DFT (r2SCAN) gives RbNiO3 in P63/mmc, no. 194 a net spin moment of 0.20 μB/atom.